the aqueous cleavage of the Si-N bond of Si(NH2)3-NHSiH3 (a cluster model of silicon nitride) by HF with H3O⁺, 3 further explicit waters, etchant at 1 mol/L, its parts already together, associative path / ωB97M-V/C-PCM//B3LYP-D4 (remark: this method missed its lab check) / Gibbs energy of the reactant complex relative to the separated reactants (25 °C): -40.5 kJ/mol / Gibbs energy of the first transition state relative to the separated reactants (Si-F forms, 25 °C): -28.6 kJ/mol / Gibbs energy of the first intermediate relative to the separated reactants (adduct, 25 °C): -117.8 kJ/mol / Gibbs energy of the second transition state relative to the separated reactants (Si-O forms, 25 °C): -85.1 kJ/mol / Gibbs energy of the second intermediate relative to the separated reactants (adduct, 25 °C): -94.2 kJ/mol / Gibbs energy of the third transition state relative to the separated reactants (2 H transfers, 25 °C): -92.1 kJ/mol
Si–O hydrolysis (cluster: SiF3-OSi(OH)F2, model for: SiO2, reagent and solvent: water), 3 further explicit waters, in pure water, associative path / PBE0-D3(BJ)/SMD//B3LYP-D4 (remark: this method missed its lab check) / Gibbs energy of the reactant complex relative to the separated reactants (25 °C): 11.9 kJ/mol / Gibbs energy of the first intermediate relative to the separated reactants (adduct, 25 °C): -9.1 kJ/mol / Gibbs energy of the second transition state relative to the separated reactants (H transfer, 25 °C): -6.2 kJ/mol / Gibbs energy of the second intermediate relative to the separated reactants (adduct, 25 °C): -10.5 kJ/mol / Gibbs energy of the third transition state relative to the separated reactants (Si-O breaks and H transfer, 25 °C): 17.1 kJ/mol / Gibbs energy of the product complex relative to the separated reactants (25 °C): 3.6 kJ/mol
the aqueous cleavage of the Hf-O bond of Hf(OH)3-OSi(OH)3 (a cluster model of a silicate of Hf) by OH⁻, 3 further explicit waters, etchant at 1 mol/L, hydrolysis / ωB97M-V/SMD//B3LYP-D4 (remark: this method missed its lab check; includes the metal's uptake of water; the metal may hold too few waters; forms with a further bridge, which can be much lower, were left out) / Gibbs energy of the reactant complex relative to the separated reactants (25 °C): -89.7 kJ/mol / Gibbs energy of the transition state relative to the separated reactants (Hf-O breaks, 25 °C): -34.5 kJ/mol / Gibbs energy of the product complex relative to the separated reactants (25 °C): -70.7 kJ/mol
breaking of the Si-Ge bond in a cluster model of SiGe, SiH2(OH)-Ge(SiH3)3, on reaction with OH⁻ in the aqueous phase, 3 further explicit waters, etchant at 1 mol/L, direct path with no adduct / PBE0-D3(BJ)/SMD//B3LYP-D4 (remark: this method missed its lab check) / Gibbs energy of the reactant complex relative to the separated reactants (25 °C): -17.4 kJ/mol / Gibbs energy of the first transition state relative to the separated reactants (Si-O forms, Si-Ge breaks and H transfer, 25 °C): 46.4 kJ/mol / Gibbs energy of the intermediate relative to the separated reactants (with the bond broken and a new group on the center, 25 °C): -54.4 kJ/mol / Gibbs energy of the second transition state relative to the separated reactants (H transfer, 25 °C): -21.4 kJ/mol / Gibbs energy of the product complex relative to the separated reactants (25 °C): -61.2 kJ/mol
Ga–As hydrolysis (cluster: Ga(OH)2(H2O)-AsH2, model for: GaAs, reagent and solvent: water), 2 further explicit waters, in pure water, hydrolysis / PBE0-D3(BJ)/SMD//B3LYP-D4 (remark: this method missed its lab check; includes the metal's uptake of water; the metal may hold too few waters) / Gibbs energy of the reactant complex relative to the separated reactants (25 °C): -9.1 kJ/mol / Gibbs energy of the first transition state relative to the separated reactants (H transfer, 25 °C): 60.2 kJ/mol / Gibbs energy of the intermediate relative to the separated reactants (with the bond whole and no new group other than water on the metal, 25 °C): 27.3 kJ/mol / Gibbs energy of the product complex relative to the separated reactants (25 °C): 11.4 kJ/mol
breaking of the Si-N bond in a cluster model of SiBN, Si(NH2)3-NHBH2, on reaction with OH⁻ in the aqueous phase, 3 further explicit waters, etchant at 1 mol/L, associative path / ωB97M-V/SMD//B3LYP-D4 (remark: this method missed its lab check) / Gibbs energy of the reactant complex relative to the separated reactants (25 °C): 29.0 kJ/mol / Gibbs energy of the first transition state relative to the separated reactants (Si-O forms and H transfer, 25 °C): 68.2 kJ/mol / Gibbs energy of the intermediate relative to the separated reactants (adduct, 25 °C): 30.3 kJ/mol / Gibbs energy of the second transition state relative to the separated reactants (Si-N breaks and H transfer, 25 °C): 66.0 kJ/mol / Gibbs energy of the product complex relative to the separated reactants (25 °C): -37.0 kJ/mol
Si-N bond breaking by acid hydrolysis (H3O⁺ in water, Si3N4 cluster model Si(NH2)2F-NHSiH3), 1 further explicit water, etchant at 1 mol/L, associative path / ωB97M-V/SMD//B3LYP-D4 (remark: this method missed its lab check; with so few waters the separated reactants lie too high, so the etchant seems too reactive) / Gibbs energy of the reactant complex relative to the separated reactants (25 °C): -20.0 kJ/mol / Gibbs energy of the first transition state relative to the separated reactants (Si-O forms, 25 °C): -14.9 kJ/mol / Gibbs energy of the first intermediate relative to the separated reactants (adduct, 25 °C): -35.9 kJ/mol / Gibbs energy of the second transition state relative to the separated reactants (2 H transfers, 25 °C): -9.0 kJ/mol / Gibbs energy of the second intermediate relative to the separated reactants (adduct, 25 °C): -94.7 kJ/mol / Gibbs energy of the third transition state relative to the separated reactants (Si-O forms and H transfer, 25 °C): -20.1 kJ/mol
breaking of the Si-Ge bond in a cluster model of SiGe, SiHF2-GeH3, on reaction with OH⁻ in the aqueous phase, 3 further explicit waters, etchant at 1 mol/L, associative path / DLPNO-CCSD(T)/CBS//B3LYP-D4 plus ωB97M-V/SMD solvation (remark: this method missed its lab check) / Gibbs energy of the reactant complex relative to the separated reactants (25 °C): 37.7 kJ/mol / Gibbs energy of the first intermediate relative to the separated reactants (adduct, 25 °C): -51.3 kJ/mol / Gibbs energy of the second transition state relative to the separated reactants (Si-Ge breaks, 25 °C): -28.0 kJ/mol / Gibbs energy of the second intermediate relative to the separated reactants (with the bond broken and a new group on the center, 25 °C): -47.6 kJ/mol / Gibbs energy of the third transition state relative to the separated reactants (H transfer, 25 °C): -47.6 kJ/mol / Gibbs energy of the product complex relative to the separated reactants (25 °C): -154.0 kJ/mol
OH⁻-mediated Ga–N bond breaking in aqueous [Ga(OH)3–NH2]⁻ (cluster model for GaN under alkaline conditions), 3 further explicit waters, etchant at 1 mol/L, hydrolysis / ωB97M-V/C-PCM//B3LYP-D4 (remark: this method missed its lab check; continuum solvation is poor at so high a charge; includes the metal's uptake of water; the metal may hold too few waters) / Gibbs energy of the reactant complex relative to the separated reactants (25 °C): 16.0 kJ/mol / Gibbs energy of the transition state relative to the separated reactants (Ga-N breaks, 25 °C): 20.2 kJ/mol / Gibbs energy of the product complex relative to the separated reactants (25 °C): 1.8 kJ/mol
aqueous cleavage of the Si-O bond of SiF2-O in the ring SiF2O(SiH2O)2 (a cluster model of strained SiO2) by water, 3 further explicit waters, in pure water, associative path / ωB97M-V/C-PCM//B3LYP-D4 (remark: this method missed its lab check) / Gibbs energy of the reactant complex relative to the separated reactants (25 °C): 18.9 kJ/mol / Gibbs energy of the first transition state relative to the separated reactants (Si-O forms, 25 °C): 38.3 kJ/mol / Gibbs energy of the first intermediate relative to the separated reactants (adduct, 25 °C): 35.2 kJ/mol / Gibbs energy of the second transition state relative to the separated reactants (H transfer, 25 °C): 43.5 kJ/mol / Gibbs energy of the second intermediate relative to the separated reactants (adduct, 25 °C): 44.2 kJ/mol / Gibbs energy of the third transition state relative to the separated reactants (Si-O breaks and H transfer, 25 °C): 45.5 kJ/mol
aqueous Si(OH)3-OPO(OH)2 + HF reaction (Si–O cleavage, cluster model of phosphosilicate glass), 3 further explicit waters, etchant at 1 mol/L, associative path / LC-ωPBE-D3(BJ)/SMD//B3LYP-D4 (remark: this method missed its lab check) / Gibbs energy of the reactant complex relative to the separated reactants (25 °C): -11.8 kJ/mol / Gibbs energy of the first transition state relative to the separated reactants (Si-F forms and H transfer, 25 °C): 27.0 kJ/mol / Gibbs energy of the intermediate relative to the separated reactants (adduct, 25 °C): -16.5 kJ/mol / Gibbs energy of the second transition state relative to the separated reactants (Si-O breaks, 25 °C): -1.7 kJ/mol / Gibbs energy of the product complex relative to the separated reactants (25 °C): -22.8 kJ/mol
the aqueous cleavage of the Si-N bond of Si(NHSiH3)3-NH2 (a cluster model of silicon nitride) by water (helped by H2SO4), 3 further explicit waters, etchant at 1 mol/L, its parts already together, associative path / PBE0-D3(BJ)/SMD//B3LYP-D4 (remark: this method missed its lab check) / Gibbs energy of the reactant complex relative to the separated reactants (25 °C): -27.7 kJ/mol / Gibbs energy of the first transition state relative to the separated reactants (Si-O forms, 25 °C): 14.9 kJ/mol / Gibbs energy of the first intermediate relative to the separated reactants (adduct, 25 °C): -0.6 kJ/mol / Gibbs energy of the second transition state relative to the separated reactants (H transfer, 25 °C): 6.2 kJ/mol / Gibbs energy of the second intermediate relative to the separated reactants (adduct, 25 °C): -2.2 kJ/mol / Gibbs energy of the third intermediate relative to the separated reactants (adduct, 25 °C): -39.6 kJ/mol
the aqueous cleavage of the Si-O bond of SiF3-OSi(OH)3 (a cluster model of SiO2) by HF with H3O⁺, 3 further explicit waters, etchant at 1 mol/L, its parts already together, associative path / DLPNO-CCSD(T)/CBS//B3LYP-D4 plus ωB97M-V/SMD solvation (remark: this method missed its lab check) / Gibbs energy of the reactant complex relative to the separated reactants (25 °C): 26.3 kJ/mol / Gibbs energy of the first transition state relative to the separated reactants (Si-F forms, 25 °C): 42.3 kJ/mol / Gibbs energy of the first intermediate relative to the separated reactants (adduct, 25 °C): 23.1 kJ/mol / Gibbs energy of the second transition state relative to the separated reactants (Si-O forms, 25 °C): 50.3 kJ/mol / Gibbs energy of the second intermediate relative to the separated reactants (adduct, 25 °C): 34.9 kJ/mol / Gibbs energy of the third transition state relative to the separated reactants (H transfer, 25 °C): 41.4 kJ/mol
Ge-Ge scission by H2O(l) (Ge model cluster: GeH(GeH3)F-GeH3), 3 further explicit waters, in pure water, associative path / ωB97M-V/C-PCM//B3LYP-D4 (remark: this method missed its lab check) / Gibbs energy of the reactant complex relative to the separated reactants (25 °C): 32.5 kJ/mol / Gibbs energy of the first intermediate relative to the separated reactants (adduct, 25 °C): 14.7 kJ/mol / Gibbs energy of the second transition state relative to the separated reactants (Ge-Ge breaks and H transfer, 25 °C): 152.8 kJ/mol / Gibbs energy of the second intermediate relative to the separated reactants (with the bond broken and a new group on the center, 25 °C): 149.1 kJ/mol / Gibbs energy of the product complex relative to the separated reactants (25 °C): 21.3 kJ/mol
Si(SiH3)2(OH)-SiH3 + HF + AcOH (aqueous Si–Si cleavage, Si cluster model), 3 further explicit waters, etchant at 1 mol/L, its parts already together, associative path / LC-ωPBE-D3(BJ)/SMD//B3LYP-D4 (remark: this method missed its lab check) / Gibbs energy of the reactant complex relative to the separated reactants (25 °C): 22.4 kJ/mol / Gibbs energy of the first transition state relative to the separated reactants (Si-F forms, 25 °C): 70.3 kJ/mol / Gibbs energy of the intermediate relative to the separated reactants (adduct, 25 °C): 64.3 kJ/mol / Gibbs energy of the second transition state relative to the separated reactants (Si-Si breaks and H transfer, 25 °C): 101.4 kJ/mol / Gibbs energy of the product complex relative to the separated reactants (25 °C): -71.1 kJ/mol
aqueous Si-O bond scission in Si(CH3)3-OSiH3 (low-k OSG cluster model) by 2 HF, 3 further explicit waters, etchant at 1 mol/L, its parts already together, direct path with no adduct / LC-ωPBE-D3(BJ)/SMD//B3LYP-D4 (remark: this method missed its lab check) / Gibbs energy of the reactant complex relative to the separated reactants (25 °C): 26.4 kJ/mol / Gibbs energy of the transition state relative to the separated reactants (Si-F forms, Si-O breaks and 5 H transfers, 25 °C): 91.9 kJ/mol / Gibbs energy of the product complex relative to the separated reactants (25 °C): 21.0 kJ/mol